Computed values

Compound, Functional, Remark, Result
amorphous N46Si46H8 at 2.984 g/cm³, r2SCAN+rVV10, a learned potential made the glass, harmonic c_V at 500 K 0.978 J g⁻¹ K⁻¹; harmonic c_V at 600 K 1.05 J g⁻¹ K⁻¹
glassy Fe₅₄Co₁₈Ta₁₈B₁₀, DFT-r2SCAN, a learned potential made the glass, harmonic c_V at 500 K 0.321 J g⁻¹ K⁻¹; harmonic c_V at 600 K 0.325 J g⁻¹ K⁻¹
amorphous Ta64La36 oxide, r2SCAN+rVV10, a learned potential made the glass, harmonic c_V at 500 K 0.350 J g⁻¹ K⁻¹; harmonic c_V at 600 K 0.361 J g⁻¹ K⁻¹
glassy Zr₆₂Ni₃₈, DFT-r2SCAN, a learned potential made the glass, harmonic c_V at 100 K 0.222 J g⁻¹ K⁻¹; harmonic c_V at 150 K 0.267 J g⁻¹ K⁻¹; harmonic c_V at 200 K 0.287 J g⁻¹ K⁻¹; harmonic c_V at 250 K 0.297 J g⁻¹ K⁻¹; harmonic c_V at 300 K 0.303 J g⁻¹ K⁻¹; harmonic c_V at 400 K 0.308 J g⁻¹ K⁻¹